Relaxed structures from a DFT study of interstitial O near the interface of amorphous HfO2 on amorphous Al2O3

They can include metastable forms and reference structures, such as a clean host or a free molecule. Learned potentials proposed many of the starting structures, and made any amorphous part.

A periodic cell (Al52Hf40O159, charge +1, net moment 1 μB), relaxed in r2SCAN:
251
Lattice="11 0 0 0 11 0 0 0 23.3476" pbc="T T T"
Al 7.808 5.694 0.006
Al 3.307 7.087 0.119
O 0.789 4.47 0.173
Hf 0.066 6.504 0.272
Hf 1.205 9.455 0.352
O 2.455 0.101 0.545
Hf 4.757 2.291 0.513
O 9.694 3.032 0.545
O 3.796 5.389 0.551
O 7.134 7.223 0.628
Hf 8.16 1.83 0.825
Hf 8.067 8.911 1.101
Hf 4.536 9.974 1.059
O 1.745 7.545 1.203
O 10.043 8.184 1.152
O 4.446 7.765 1.407
O 8.581 10.952 1.443
O 7.487 4.943 1.603
O 1.035 1.907 1.685
Hf 5.382 5.804 1.908
O 6.318 9.737 1.889
O 4.394 1.091 2.027
O 5.081 3.716 1.998
O 10.2 5.593 2.011
Hf 0.097 3.727 2.181
O 0.881 9.835 2.343
O 7.029 1.721 2.603
O 3.442 9.893 2.719
Hf 2.354 0.693 2.785
O 1.66 4.393 3.066
Hf 2.891 7.955 3.137
Hf 10.652 8.336 3.158
O 8.468 9.023 3.183
Hf 8.451 5.232 3.352
O 3.909 6.239 3.371
Hf 7.392 10.868 3.399
O 9.56 3.448 3.549
O 6.613 6.437 3.505
Hf 5.299 2.597 3.714
O 1.154 7.174 3.733
O 3.478 1.812 4.15
O 9.422 6.936 4.178
O 7.103 3.938 4.35
O 8.977 0.548 4.485
O 1.256 0.84 4.452
O 4.527 4.195 4.641
Hf 2.617 5.108 4.644
Hf 7.474 7.909 4.749
O 6.384 9.734 4.768
O 3.203 8.46 5.021
O 10.768 9.15 4.983
Hf 8.405 2.492 5.08
O 6.469 1.525 5.159
Hf 10.766 0.094 5.499
O 1.89 3.476 5.582
Hf 5.723 5.532 5.663
O 7.753 6.023 5.756
O 5.759 7.559 5.868
Hf 4.644 9.259 6.048
O 4.183 0.236 6.067
Hf 2.632 1.603 6.121
O 10.058 5.062 6.119
O 1.341 6.025 6.059
Hf 10.544 7.158 6.083
O 10.283 2.069 6.201
O 8.593 8.574 6.234
O 3.825 5.803 6.514
O 1.418 0.004 6.837
O 8.095 3.162 6.926
O 4.331 2.791 6.987
Hf 0.631 4.114 7.03
Hf 5.647 1.218 7.198
O 0.92 8.195 7.314
O 9.899 10.607 7.412
O 7.725 0.809 7.515
O 6.285 4.997 7.539
Hf 8.429 5.099 7.496
Hf 7.922 9.819 7.575
Hf 2.557 6.941 7.668
O 5.879 10.098 7.691
O 1.595 2.415 7.844
O 9.613 6.898 7.86
O 3.708 8.679 7.859
Hf 9.417 1.789 8.101
O 10.059 3.802 8.427
O 1.496 5.323 8.412
Hf 0.639 9.92 8.363
O 3.86 0.774 8.634
Hf 4.848 4.035 8.598
O 5.985 2.368 8.911
O 4.107 5.9 9.298
O 10.978 0.811 9.369
O 8.387 9.234 9.365
Hf 4.287 9.925 9.427
O 8.364 5.482 9.546
Hf 2.215 1.642 9.603
O 3.172 3.506 9.698
O 2.119 10.34 9.742
O 2.206 7.31 9.92
Hf 9.419 7.331 9.861
O 10.98 8.684 9.917
O 8.843 2.189 10.006
O 5.799 8.455 10.017
Hf 2.174 5.236 10.302
O 5.87 10.956 10.395
Hf 9.568 4.063 10.528
O 0.752 3.812 10.555
O 5.61 3.995 10.785
Hf 5.612 1.907 10.859
Hf 4.548 7.129 10.858
O 10.509 6.063 11.014
Hf 7.249 9.612 11.062
O 3.735 1.462 11.224
O 3.639 8.948 11.224
Hf 10.185 0.849 11.286
Hf 1.523 8.892 11.331
O 8.371 7.876 11.499
O 1.284 1.461 11.568
O 8.245 0.276 11.769
O 3.206 5.975 12.008
O 6.135 6.493 12.033
O 10.159 2.695 12.133
O 8.242 4.446 12.064
Al 6.504 4.748 12.062
O 10.983 10.127 12.092
Al 0.864 3.186 12.211
Al 2.739 1.231 12.695
O 6.478 2.091 12.688
Al 10.728 6.303 12.766
O 1.107 7.475 12.82
Al 7.473 7.338 12.97
O 6.81 9.101 12.994
O 0.628 4.8 13.086
O 2.139 10.467 13.203
Al 8.127 1.337 13.326
O 2.271 2.961 13.299
O 9.055 6.358 13.578
Al 2.727 6.663 13.602
O 4.22 0.698 13.681
O 9.803 0.714 13.702
Al 0.34 10.674 13.842
O 6.564 4.583 13.864
Al 8.357 4.55 13.977
O 3.552 8.227 13.99
Al 5.635 1.57 14.177
O 8.635 2.818 14.304
Al 3.577 10.041 14.261
O 7.014 0.488 14.527
O 4.358 5.876 14.486
Al 1.532 4.176 14.617
O 6.741 7.314 14.741
Al 6.832 9.723 14.657
O 0.895 1.254 14.763
Al 10.236 2.138 14.883
O 1.928 5.931 15.05
Al 4.893 7.537 15.001
Al 5.356 4.606 15.129
O 10.858 9.667 15.22
O 10.867 3.83 15.344
O 5.178 9.531 15.311
O 5.238 2.784 15.414
O 8.239 9.188 15.591
Al 2.258 1.452 15.835
O 8.441 5.209 15.801
O 3.076 10.837 15.801
O 2.5 3.314 15.863
Al 8.222 7.311 15.858
O 9.994 7.099 16.199
O 9.711 1.23 16.316
Al 9.344 10.431 16.314
Al 10.277 5.216 16.415
Al 0.072 8.471 16.507
O 4.269 7.362 16.668
Al 2.345 6.356 16.779
O 5.846 4.908 16.873
Al 4.363 10.335 16.999
Al 5.545 2.398 17.172
O 1.66 8.013 17.183
Al 7.624 4.709 17.326
O 0.772 5.58 17.315
O 5.356 0.718 17.436
O 7.278 2.884 17.358
O 2.37 1.666 17.537
Al 8.552 1.683 17.529
O 7.358 7.167 17.459
O 8.018 0.016 17.561
O 10.315 9.683 17.629
Al 2.53 3.491 17.671
Al 5.607 7.615 17.788
O 3.21 5.223 17.871
O 9.654 4.434 17.959
O 5.489 9.329 18.024
O 3.002 10.183 18.337
O 4.388 3.165 18.366
Al 4.897 4.975 18.442
Al 6.821 10.334 18.625
Al 2.132 8.712 18.742
Al 2.353 0.696 18.947
O 1.214 3.61 18.886
Al 0.186 5.084 18.964
O 9.14 2.067 19.112
O 7.649 5.151 19.076
O 5.33 6.575 19.153
Al 8.018 7.029 19.239
Al 10.612 10.38 19.225
O 0.65 0.784 19.402
O 7.652 8.939 19.43
O 9.728 6.919 19.526
Al 8.853 3.851 19.577
O 0.672 9.039 19.696
O 3.053 7.836 19.939
O 1.084 6.24 19.998
O 6.729 0.465 20.1
O 2.695 1.975 20.116
Al 0.875 2.452 20.187
O 5.343 4.412 20.245
Al 3.974 3.154 20.35
O 9.432 10.781 20.435
Al 8.306 1.305 20.523
O 10.373 4.066 20.54
Al 0.011 7.58 20.478
O 7.857 3.061 20.846
Al 2.664 6.224 20.783
Al 5.776 6.073 20.935
O 7.242 7.069 20.942
O 3.004 10.25 20.859
O 2.967 4.456 21.123
Al 7.224 8.802 21.127
Al 3.988 8.639 21.238
O 5.568 9.465 21.337
O 3.627 0.268 21.438
Al 5.502 0.366 21.43
O 5.09 2.239 21.445
Al 6.405 3.503 21.637
O 4.366 6.902 21.725
O 0.541 2.368 21.949
O 0.108 8.064 22.195
Al 9.516 10.639 22.189
O 8.47 1.046 22.309
O 6.47 5.121 22.345
Al 10.412 3.815 22.397
O 1.981 6.304 22.449
O 8.302 9.343 22.433
O 9.471 5.485 22.707
Al 2.541 4.508 22.923
O 3.203 8.869 22.889
O 0.078 10.909 22.917
O 5.462 0.378 23.195
Al 1.414 1.51 23.3
O 2.89 2.752 23.25
O 6.652 2.787 23.302

A periodic cell (Al52Hf40O159, charge +1, net moment 1 μB), relaxed in r2SCAN:
251
Lattice="11 0 0 0 11 0 0 0 23.3476" pbc="T T T"
Al 7.795 5.734 0.004
Al 3.322 7.193 0.02
O 0.759 4.53 0.132
Hf 0.049 6.561 0.269
Hf 4.694 2.315 0.437
Hf 1.197 9.502 0.351
O 9.643 3.115 0.534
O 3.788 5.487 0.508
O 2.426 0.146 0.572
O 7.113 7.254 0.635
Hf 8.156 1.863 0.824
Hf 4.497 10.031 0.999
Hf 8.045 8.955 1.093
O 1.756 7.613 1.151
O 10.037 8.234 1.154
O 4.418 7.871 1.331
O 8.606 10.995 1.439
O 0.98 1.936 1.595
O 7.473 4.96 1.587
O 6.31 9.859 1.802
O 5.064 3.766 1.944
Hf 5.354 5.839 1.869
O 4.399 1.16 1.989
O 10.185 5.63 1.997
Hf 0.08 3.747 2.147
O 0.874 9.863 2.352
O 7.034 1.766 2.595
Hf 2.321 0.748 2.736
O 3.432 9.961 2.695
O 1.648 4.404 3.038
Hf 2.877 8.021 3.085
Hf 10.636 8.363 3.158
O 8.426 9.05 3.17
Hf 8.435 5.257 3.329
O 3.886 6.296 3.308
Hf 7.365 10.905 3.393
O 9.548 3.475 3.531
O 6.597 6.461 3.49
Hf 5.281 2.639 3.66
O 1.152 7.197 3.678
O 3.47 1.839 4.12
O 9.405 6.962 4.174
O 7.089 3.966 4.34
O 1.231 0.885 4.424
O 8.961 0.57 4.477
O 4.506 4.242 4.596
Hf 2.595 5.163 4.602
Hf 7.446 7.93 4.737
O 6.339 9.748 4.726
O 3.184 8.5 4.983
O 10.755 9.168 4.985
O 6.451 1.543 5.125
Hf 8.387 2.516 5.06
Hf 10.758 0.118 5.484
O 1.896 3.519 5.564
Hf 5.705 5.549 5.656
O 7.734 6.051 5.764
O 5.738 7.58 5.857
O 1.308 6.056 6.033
Hf 4.62 9.278 6.024
O 4.168 0.261 6.063
Hf 2.621 1.632 6.085
O 10.036 5.079 6.125
Hf 10.505 7.177 6.086
O 10.277 2.092 6.191
O 8.567 8.606 6.222
O 3.797 5.855 6.466
O 1.411 0.02 6.814
O 8.08 3.172 6.917
O 4.338 2.813 6.986
Hf 0.621 4.123 7.009
Hf 5.639 1.231 7.181
O 0.896 8.207 7.311
O 9.893 10.627 7.413
O 7.715 0.817 7.494
O 6.262 5.009 7.535
Hf 8.408 5.108 7.495
Hf 2.534 6.953 7.644
Hf 7.915 9.829 7.587
O 5.869 10.106 7.681
O 1.6 2.426 7.826
O 3.687 8.69 7.843
O 9.577 6.92 7.861
Hf 9.407 1.797 8.088
O 10.055 3.804 8.424
O 1.488 5.329 8.393
Hf 0.642 9.938 8.352
O 3.861 0.775 8.645
Hf 4.862 4.023 8.623
O 5.987 2.35 8.923
O 4.108 5.896 9.302
O 10.991 0.823 9.366
O 8.388 9.242 9.378
Hf 4.282 9.919 9.417
Hf 2.218 1.651 9.598
O 8.366 5.475 9.551
O 3.165 3.514 9.685
O 2.12 10.335 9.744
O 2.196 7.308 9.919
Hf 9.423 7.329 9.866
O 10.977 8.693 9.913
O 8.843 2.178 10.001
O 5.798 8.444 10.019
Hf 2.167 5.238 10.286
O 5.864 10.939 10.411
Hf 9.57 4.048 10.524
O 0.759 3.8 10.561
O 5.612 3.979 10.795
Hf 5.623 1.888 10.879
Hf 4.548 7.12 10.864
O 10.519 6.053 11.015
Hf 7.249 9.602 11.071
O 3.735 1.492 11.23
O 3.634 8.938 11.226
Hf 10.202 0.831 11.283
Hf 1.52 8.875 11.326
O 8.37 7.86 11.5
O 1.296 1.45 11.579
O 8.261 0.261 11.78
O 3.203 5.954 12.007
O 6.135 6.477 12.045
O 10.162 2.674 12.129
O 8.243 4.425 12.068
Al 6.505 4.732 12.072
O 10.995 10.117 12.108
Al 0.869 3.169 12.22
Al 2.759 1.211 12.713
O 6.494 2.073 12.709
Al 10.735 6.272 12.771
O 1.11 7.449 12.834
Al 7.481 7.318 12.973
O 6.832 9.085 13.008
O 0.627 4.767 13.104
O 2.145 10.466 13.233
Al 8.141 1.316 13.337
O 2.254 2.917 13.351
O 4.279 0.643 13.628
O 9.058 6.331 13.582
Al 2.72 6.624 13.608
O 9.822 0.705 13.729
O 6.567 4.551 13.874
Al 0.354 10.663 13.869
Al 8.361 4.521 13.979
O 3.549 8.193 14.006
Al 5.652 1.534 14.2
O 8.64 2.792 14.324
Al 3.599 10.028 14.259
O 7.037 0.461 14.548
O 4.372 5.83 14.505
Al 1.528 4.098 14.654
O 6.749 7.298 14.746
Al 6.837 9.697 14.673
O 0.894 1.205 14.875
Al 10.243 2.109 14.909
Al 4.892 7.501 15.012
Al 5.372 4.561 15.148
O 1.945 5.847 15.059
O 10.837 9.637 15.222
O 5.181 9.499 15.321
O 10.851 3.799 15.353
O 5.273 2.737 15.471
O 8.223 9.188 15.655
O 8.42 5.173 15.809
O 3.138 10.879 15.781
Al 8.21 7.297 15.873
Al 2.213 1.376 16.021
O 2.426 3.214 15.977
O 9.98 7.051 16.204
O 9.751 1.235 16.374
Al 10.256 5.17 16.421
Al 9.344 10.433 16.358
Al 0.048 8.431 16.488
O 4.283 7.307 16.679
Al 2.318 6.268 16.781
O 5.845 4.815 16.914
Al 4.36 10.317 17.007
O 1.614 7.903 17.14
Al 5.58 2.38 17.253
O 0.758 5.475 17.333
Al 7.633 4.697 17.352
O 5.4 0.685 17.487
O 7.332 2.854 17.542
O 7.344 7.154 17.46
Al 8.682 1.718 17.645
O 10.326 9.641 17.635
O 8.097 0.066 17.667
O 2.496 1.58 17.759
Al 2.509 3.423 17.76
Al 5.603 7.62 17.797
O 3.192 5.167 17.903
O 9.609 4.373 17.953
O 5.497 9.325 18.024
O 2.912 10.066 18.159
O 4.372 3.139 18.479
Al 4.894 4.991 18.467
Al 6.806 10.365 18.617
Al 2.1 8.636 18.67
O 1.169 3.499 18.963
Al 0.201 5.064 19.004
O 7.638 5.206 19.081
Al 2.544 0.485 19.168
O 9.432 2.079 19.249
O 5.307 6.595 19.161
Al 8.026 7.064 19.242
Al 10.636 10.315 19.237
O 7.651 8.947 19.425
O 0.76 0.651 19.472
O 9.744 6.908 19.497
Al 8.805 3.938 19.594
O 0.694 8.993 19.695
O 3.07 7.925 19.918
Al 0.329 2.339 20.036
O 1.135 6.262 19.952
O 6.721 0.471 20.088
O 5.37 4.473 20.254
O 2.634 1.961 20.433
Al 3.998 3.264 20.367
O 3.748 10.684 20.441
O 9.441 10.77 20.427
O 10.3 4.201 20.523
Al 0.016 7.555 20.478
Al 8.287 1.274 20.55
O 7.798 3.025 20.736
Al 2.713 6.323 20.771
Al 5.768 6.136 20.961
O 7.269 7.079 20.953
O 2.992 4.54 21.104
Al 7.255 8.817 21.141
Al 3.986 8.871 21.128
Al 5.285 0.341 21.237
O 5.062 2.265 21.36
O 5.644 9.441 21.436
O 2.723 1.215 21.622
Al 6.395 3.506 21.61
O 4.351 6.996 21.698
O 0.339 2.399 21.859
O 0.058 8.086 22.177
Al 9.528 10.649 22.188
O 8.499 1.067 22.31
O 6.471 5.123 22.345
Al 10.377 3.889 22.392
O 1.963 6.372 22.41
O 8.344 9.35 22.438
O 9.45 5.547 22.695
O 3.126 8.993 22.747
Al 2.514 4.613 22.9
O 0.098 10.949 22.867
O 5.165 0.409 23.012
Al 1.348 1.511 23.158
O 6.619 2.741 23.252
O 2.825 2.879 23.275

A periodic cell (Al52Hf40O159, charge +2), relaxed in r2SCAN:
251
Lattice="11 0 0 0 11 0 0 0 23.3476" pbc="T T T"
Al 7.8 5.672 -0.002
Al 3.305 7.095 0.114
O 0.771 4.465 0.168
Hf 0.061 6.499 0.28
Hf 1.217 9.451 0.333
Hf 4.683 2.241 0.49
O 2.451 0.103 0.557
O 9.656 3.032 0.555
O 3.774 5.386 0.555
O 7.155 7.215 0.6
Hf 8.131 1.819 0.834
Hf 8.072 8.898 1.097
Hf 4.512 9.949 1.06
O 1.752 7.556 1.201
O 10.041 8.158 1.169
O 4.434 7.758 1.407
O 8.577 10.956 1.462
O 7.465 4.92 1.597
O 1.007 1.894 1.667
O 6.319 9.756 1.841
Hf 5.358 5.758 1.896
O 4.398 1.07 2.043
O 5.049 3.687 1.984
O 10.174 5.565 2.006
Hf 0.066 3.7 2.171
O 0.869 9.84 2.333
O 7.028 1.72 2.629
O 3.428 9.87 2.747
Hf 2.316 0.664 2.766
O 1.647 4.378 3.038
Hf 2.879 7.934 3.148
Hf 10.639 8.351 3.16
O 8.447 9.014 3.183
Hf 8.443 5.229 3.342
O 3.896 6.217 3.373
Hf 7.368 10.85 3.387
O 6.601 6.421 3.498
O 9.537 3.439 3.556
Hf 5.268 2.566 3.697
O 1.126 7.17 3.716
O 3.435 1.799 4.13
O 9.412 6.938 4.175
O 1.217 0.808 4.44
O 7.071 3.936 4.354
O 8.939 0.526 4.503
O 4.508 4.18 4.621
Hf 2.596 5.055 4.602
Hf 7.458 7.896 4.745
O 6.33 9.699 4.728
O 10.75 9.139 5.003
Hf 8.368 2.48 5.068
O 3.183 8.361 5.072
O 6.432 1.517 5.177
Hf 10.726 0.086 5.501
O 1.831 3.452 5.552
Hf 5.752 5.499 5.624
O 7.764 6.002 5.738
O 5.723 7.509 5.856
O 1.389 6.032 6.041
Hf 4.633 9.242 6.032
O 4.143 0.205 6.067
Hf 2.594 1.579 6.077
O 10.081 5.085 6.133
Hf 10.549 7.163 6.084
O 10.267 2.055 6.2
O 8.547 8.588 6.237
O 3.864 5.584 6.684
O 1.398 10.996 6.838
O 4.255 2.752 6.89
O 8.104 3.163 6.914
Hf 0.627 4.108 7.031
Hf 5.604 1.213 7.211
O 0.909 8.192 7.322
O 9.884 10.61 7.431
O 6.31 4.998 7.532
Hf 8.433 5.098 7.501
O 7.685 0.816 7.571
Hf 2.562 6.935 7.638
Hf 7.914 9.822 7.605
O 5.862 10.078 7.678
O 1.601 2.411 7.839
O 9.592 6.92 7.859
O 3.705 8.661 7.865
Hf 9.398 1.788 8.095
O 10.054 3.802 8.426
Hf 4.675 4.136 8.37
O 1.475 5.338 8.41
Hf 0.653 9.929 8.364
O 3.874 0.772 8.655
O 5.878 2.5 8.83
O 3.999 6.003 9.3
O 10.992 0.813 9.372
O 8.406 9.237 9.391
Hf 4.312 9.909 9.424
Hf 2.214 1.656 9.619
O 8.371 5.489 9.56
O 3.173 3.55 9.68
O 2.132 10.339 9.76
Hf 9.4 7.315 9.874
O 1.994 7.356 9.882
O 8.843 2.188 10.01
O 5.837 8.461 10.026
O 10.984 8.678 9.95
Hf 2.118 5.254 10.313
O 5.877 10.998 10.394
O 0.77 3.766 10.543
Hf 9.575 4.051 10.532
Hf 5.558 2.013 10.782
O 5.564 4.074 10.848
Hf 4.68 7.068 10.889
O 10.548 6.044 11.001
Hf 7.258 9.65 11.084
O 3.712 1.503 11.222
O 3.641 8.829 11.164
Hf 10.191 0.858 11.289
Hf 1.526 8.921 11.375
O 8.41 7.905 11.527
O 1.281 1.447 11.588
O 8.268 0.282 11.777
O 3.192 6.044 11.963
O 10.169 2.704 12.134
O 8.276 4.444 12.075
Al 6.541 4.727 12.098
O 6.218 6.49 12.069
O 10.977 10.125 12.096
Al 0.876 3.175 12.221
O 6.47 2.103 12.634
Al 2.747 1.229 12.707
Al 10.746 6.297 12.763
O 1.107 7.482 12.836
Al 7.525 7.359 13.002
O 6.816 9.109 13.006
O 0.674 4.806 13.07
O 2.143 10.447 13.187
Al 8.123 1.355 13.313
O 2.276 2.949 13.316
O 9.091 6.351 13.584
Al 2.732 6.675 13.601
O 4.227 0.677 13.662
O 9.812 0.721 13.698
O 6.598 4.588 13.887
Al 0.34 10.677 13.858
Al 8.387 4.553 13.991
O 3.557 8.233 13.986
Al 5.626 1.589 14.135
O 8.644 2.819 14.303
Al 3.585 10.043 14.276
O 4.372 5.89 14.448
O 7.007 0.513 14.507
Al 1.552 4.159 14.628
Al 6.829 9.754 14.665
O 0.893 1.239 14.797
O 6.762 7.299 14.751
Al 10.235 2.128 14.895
Al 4.912 7.556 14.999
Al 5.362 4.617 15.115
O 1.957 5.92 15.059
O 10.862 9.653 15.223
O 10.87 3.835 15.33
O 5.184 9.513 15.316
O 5.216 2.808 15.372
O 8.238 9.191 15.582
O 8.455 5.203 15.805
O 3.063 10.825 15.798
Al 2.235 1.418 15.908
O 2.479 3.28 15.894
Al 8.222 7.323 15.881
O 9.998 7.095 16.221
O 9.683 1.216 16.316
Al 9.349 10.416 16.314
Al 10.274 5.2 16.414
Al 0.087 8.467 16.52
O 4.282 7.346 16.667
Al 2.372 6.365 16.787
O 5.841 4.902 16.865
Al 4.334 10.347 17.041
Al 5.514 2.405 17.133
O 1.664 7.998 17.217
O 7.258 2.863 17.321
Al 7.616 4.667 17.296
O 0.769 5.594 17.32
O 5.321 0.739 17.354
Al 8.506 1.646 17.524
O 7.362 7.171 17.476
O 2.384 1.647 17.614
O 10.315 9.671 17.631
O 8.017 10.969 17.578
Al 2.543 3.472 17.689
Al 5.606 7.616 17.807
O 3.214 5.217 17.867
O 9.665 4.41 17.958
O 5.504 9.333 18.062
O 2.959 10.189 18.305
O 4.383 3.168 18.377
Al 4.904 4.974 18.441
Al 6.89 10.243 18.683
Al 2.134 8.736 18.775
O 1.197 3.662 18.865
O 7.651 5.115 19.04
Al 0.14 5.181 18.991
Al 2.32 0.671 19.062
O 9.087 2.054 19.108
O 5.323 6.568 19.172
Al 8.06 6.965 19.232
Al 10.593 10.408 19.215
O 0.567 0.855 19.359
O 9.8 6.795 19.506
O 7.739 8.861 19.472
Al 8.839 3.821 19.566
O 0.646 9.062 19.703
O 1.149 6.287 19.985
O 3.074 7.945 20.015
O 6.732 0.416 20.092
O 2.582 2.118 20.14
Al 0.723 2.507 20.164
O 5.375 4.395 20.248
Al 3.968 3.193 20.349
O 9.422 10.789 20.44
Al 8.277 1.284 20.538
O 10.376 4.041 20.52
Al 0.037 7.586 20.484
Al 2.712 6.291 20.809
O 3.893 10.512 20.769
O 2.559 10.947 20.82
O 7.862 3.053 20.876
O 7.316 6.966 20.947
Al 5.787 6.05 20.961
O 3.01 4.515 21.126
Al 7.346 8.698 21.186
Al 4.102 8.695 21.276
Al 5.445 0.297 21.363
O 5.036 2.17 21.37
O 5.754 9.354 21.494
Al 6.375 3.455 21.634
O 4.387 6.908 21.74
O 0.465 2.358 21.945
O 0.109 8.059 22.199
Al 9.536 10.648 22.191
O 8.437 1.011 22.328
Al 10.383 3.809 22.411
O 6.441 5.072 22.376
O 1.973 6.311 22.456
O 8.432 9.282 22.451
O 9.467 5.472 22.697
Al 2.523 4.515 22.909
O 3.195 8.893 22.854
O 0.089 10.925 22.926
O 5.251 0.348 23.112
O 2.842 2.741 23.204
Al 1.362 1.479 23.27
O 6.582 2.701 23.284
